Computed values

Compound  Method  Remark  Thermochemical threshold E$_{th}$(0 K) [eV]
gas-phase dissociative ionization e⁻ + Co(CO)(NO)(PMe3) → Co(CO)(PMe3)⁺ + NO + 2 e⁻  r2SCAN-D4//ωB97X-D3(BJ)  not checked against measurements  8.44